thermal ALD of Rh on Rh(211) from Rh(C2H4)2(acac), then H2, doses: 10 Pa for 2 s then 100 Pa for 10 s, with 5 s purges, acac: acetylacetonate
functional: a mean-field microkinetic model on rev-vdW-DF2 (worse than guessing on published processes)
remark: this model missed its lab check; every site acts as a step edge in the model; the model has no sink for the precursor's carbon, so any that stays limits growth; no sign that the precursor is stable; saturation is unsure, as dense layers rebuild the surface; the precursor may go on decomposing, so the real window may end far lower; the film may be impure
maximum deposition temperature within the ALD window, scanned from 50 to 400 °C: 400 °C